DFT results

compound & space group & functional & remark & hole mass (harmonic mean over directions) [m_e] \\
\hline
H6 K1 Mn1 Na1 & F-43m & WC & doubtful & 1.877 \\